First-principles data

With PBEsol on r2SCAN+rVV10 geometries, we obtain for a perovskite SrHfO3 supercell of 8 formula units with 2 Hf replaced by Al and 1 O removed (lowest arrangement found, stress-free, space group Amm2, pseudocubic axes a ≤ b ≤ c) (remark: not checked against measurements) a mean Z*aa(Al) of 3.61 e, an average Born dynamical charge of Al along b of 3.61 e, a mean Born effective charge Z*cc of Al of 2.11 e, a mean Z*aa(O) of -2.61 e, an average Born dynamical charge of O along b of -2.61 e and a mean Born effective charge Z*cc of O of -2.56 e.

With rev-vdW-DF2, we obtain for HCN adsorbed on Si-terminated ZrSi2(021) (axes c < a < b) (remark: this method missed its lab check) an E_ads (negative if bound) of -1.81 eV and an E_form (ref. CH4(g), NH3(g), H2(g)) of 1.40 eV.

Calculations on C_i in baddeleyite-type HfO2 (charge +1, C1 symmetry, local vibrational mode: the 2nd highest of 2, an asymmetric O-C-O stretch) with DFT (r2SCAN) (remark: its lab check passed, but had no case like this) yield a harmonic wavenumber of 876 1/cm and a harmonic frequency with ¹³C substituted for ¹²C at the defect C atom of 857 1/cm.

With r2SCAN ΔSCF on r2SCAN+rVV10 geometries, we obtain for a Cl atom (bonded to Mo) of intact adsorbed MoOCl4 on pristine NiAl(110) (surface concentration Γ = 1.08 nm⁻²) (remark: not checked against measurements; may be in another magnetic state; at best metastable, as a reacted form is lower; a charge-transfer final state, so the main line may lie higher) a Cl 2p3/2 CLS vs. Mo-bonded Cl in gas-phase MoOCl4 (WF of the adsorbate-free surface added) of -3.48 eV and a Cl 2p3/2 BE shift due to final-state effects, referenced to Cl bound to Mo in MoOCl4 vapor (WF of the adsorbate-free surface added to the BE) of -2.21 eV.

With DD-r2SCAN, we obtain for Ti on Si's site in beta-Si3N4 (P63/m) (net spin 1 μB at charge -1 and 2 μB at charge -2) (remark: such values missed their lab check) a relaxation energy in charge state -1, from the equilibrium geometry of charge state -2 of 0.82 eV, a Huang-Rhys parameter for charge state -1, from the relaxed geometry of charge state -2 of 15, a 1D effective phonon energy ħΩ, charge -1, -1/-2 CCD of 46 meV, a relaxation energy in charge state -2, from the equilibrium geometry of charge state -1 of 0.78 eV, a Huang-Rhys parameter for charge state -2, from the relaxed geometry of charge state -1 of 15 and a 1D effective phonon energy ħΩ, charge -2, -1/-2 CCD of 44 meV.

With LAK on r2SCAN geometries, we obtain for a Ga atom (bonded to 5 O; 3.89 Å from the defect) at an O vacancy (charge +2; the missing O was bonded to 2 In and 1 Ga; nearest metals In at 2.4 Å, Ga at 2.6 Å, Ga at 2.8 Å, In at 3.0 Å and Ga at 3.2 Å) in a-InGaZnO (In:Ga:Zn = 1:2:1) (remark: such values missed their lab check; a learned potential made the glass) a ⁷¹Ga quadrupole coupling C_Q (eQV_zz/h) of -13.0 MHz.

Calculations on a free-standing (001) film of 2 cation layers cut from polar orthorhombic (Pca21) Hf0.5Zr0.5O2 (polar axis c, Hf and Zr in alternate planes, with 2 H2O taken up on each face and 1 × (H⁺ taken off on the positive face and H⁺ added on the negative face) per 26 Å² cell) with one-shot HSE06 on r2SCAN+rVV10 orbitals and geometries (remark: not checked against measurements; sensitive to the arrangement of H; the k-mesh can miss a band edge) yield an ionization energy I at the face with positive polarization charge of 6.83 eV, an ionisation energy at the polarisation's negative face of 7.00 eV, an electron affinity E_vac − EC on the side with positive bound polarization charge of 0.84 eV, an E_vac − E_CBM at the negative polar face of 1.01 eV and a calculated band-gap energy (counting any surface states) of 5.99 eV.

Calculations on HCO* → CH* + O* on Ru(10-15) with harmonic transition-state theory on RPBE//rev-vdW-DF2 yield a lg(k_fwd/s⁻¹) at 200 °C of 7.9, a lg(k_fwd/s⁻¹) at 300 °C of 8.8, a lg(k_fwd/s⁻¹) at 400 °C of 9.4 and a common logarithm of the rate constant of the back reaction in s⁻¹ per site, at 300 °C and unit coverages of -1.1.

Calculations on HCl on AlN(0001) where each top Al atom carries either NH2 (three in four) or NH3 (one in four) (intact molecule, surface coverage 1.00 nm^-2) with r2SCAN+rVV10 (remark: the slab has an unscreened polarization field; at best metastable, as a reacted form is lower in r2SCAN+rVV10) yield an E_def(surface) of 0.00 eV, an E(adsorbate in adsorbed geometry) − E(relaxed free adsorbate) of 0.00 eV, an adsorbate-surface interaction energy relative to the deformed fragments of -0.16 eV, an Ec^nl contribution to E_ads of -0.09 eV, a ΔZPE_ads of 0.03 eV and a largest harmonic wavenumber of the adsorbed species of 2926 1/cm.

Calculations on wurtzite-type ZnO with beryllium substituted on 8.33% of the cation sites ((0001)-oriented film at +2% biaxial strain, single Zn44Be4O48 special quasirandom structure) with r2SCAN+rVV10 (remark: not checked against measurements) yield an electromechanical coupling coefficient k_t² of 13.0 %.

Calculations on the reaction Ge-O-H* + Hf(NMe2)4 → Ge-O-Hf(NMe2)3* + HNMe2 (next cycle's ligand exchange; following O-H* + GeCl4 → O-GeCl3* + HCl and then O-GeCl3* + H2O → O-GeCl2(OH)* + HCl and then O-GeCl2(OH)* + H2O → O-GeCl(OH)2* + HCl and then O-GeCl(OH)2* + H2O → O-Ge(OH)3* + HCl; the grafted Ge is bonded to one O of the surface) on α-cristobalite SiO2(101) with 4.9 single silanols per nm² (1.63 nm² cell) with r2SCAN+rVV10 (remark: not checked against measurements) yield an adsorption energy prior to reaction, negative for binding of -1.55 eV, a reaction energy at the most stable site found, from separated reactants to separated products of -1.51 eV and a reaction energy excluding product desorption (separated reactants to adsorbed products) of -1.35 eV.

With PBEsol ΔSCF on r2SCAN+rVV10 geometries, we obtain for a Ru atom (bonded to 10 C) of intact adsorbed Ru(EtCp)2 on clean m-ZrO2(-111) (surface concentration Γ = 0.75 nm⁻²) (remark: not checked against measurements; less sure for a transition metal in a compound) a core-level Ru 3d5/2 binding-energy shift (relative to Ru bonded to 10 C in gaseous Ru(EtCp)2) of 0.04 eV.